First-principles data

compound	symmetry	case	method	remark	result
monoclinic Ba2PbSrTe4	P2/m, monoclinic	-	DFT (PBEsol)	without LO-TO splitting	highest-frequency Γ mode without LO–TO splitting 129 1/cm
monoclinic ordered K1.5Rb0.5AgSb	Pm, monoclinic	-	r2SCAN+D4	-	effective mass of electrons 0.39 m₀
rhombohedral BaMgTe2	R3m, rhombohedral	-	r2SCAN meta-GGA	-	atomic volume 34 A^3/atom
monoclinic F6LiV	C2/m, monoclinic	+2.4% uniaxial strain along [001]	r2SCAN meta-GGA	-	strain energy Es 0.656 meV/atom
cubic GaH5Sr	F-43m, cubic	on the lattice of BaGaH5	DFT (PBEsol)	without LO-TO splitting	highest-frequency Γ mode without LO–TO splitting 1748 1/cm
tetragonal ILa2O4Tm	P4/mmm, tetragonal	-	SevenNet-l3i5 (machine-learned potential)	-	elastic constant C44 16.69 GPa; isotropic Poisson ratio (VRH) 0.291; longitudinal wave speed cL in a polycrystal 4.062 km/s; polycrystalline shear wave velocity 2.205 km/s; Debye temperature derived from elastic moduli 270.6 K
monoclinic CsI4In2Tl	P2/m, monoclinic	-	HSE06 hybrid DFT	-	calculated electronic band gap 2.7 eV
NaYRuH6	F-43m	-	HSE06 hybrid DFT	doubtful	directional harmonic mean hole mass ⟨1/mh*⟩⁻¹ 6.416 m₀
tetragonal AgAlMg4	I422, tetragonal	-	DFT-LDA	-	atomic volume 20 A^3/atom
monoclinic AlCa2F8	C2/m, monoclinic	-	optB88-vdW	-	N(E) within ~0.4 eV of EF 1.058 states/eV per atom
tetragonal Au4Pd2Sr	I4/mmm, tetragonal	-	DFT (PBEsol)	-	formation energy -0.4 eV per atom
rhombohedral AlGaMg3S6	R3m, rhombohedral	-	r2SCAN meta-GGA	doubtful	orientationally averaged electronic relative permittivity εr,∞ 5.324; static refractive index n(0) averaged over directions 2.307
rhombohedral CuLaO3	R-3c, rhombohedral	-1% biaxial strain in the (10-10) plane	HSE06 hybrid DFT	-	strain energy Es -32.06 meV/atom; mean in-plane stress (negative in compression) -5.169 GPa
tetragonal Au2BaGaGe	I-4m2, tetragonal	-2.25% biaxial strain in the (110) plane, other dimensions held	r2SCAN meta-GGA	-	lowest zone-center optical phonon frequency (negative if imaginary) 57.24 1/cm
Ni2InSn	P4/mmm	-	r2SCAN meta-GGA	-	atomic volume 15 A^3/atom
Er2In2S	R-3m	-	r2SCAN meta-GGA	-	formation energy -1.0 eV per atom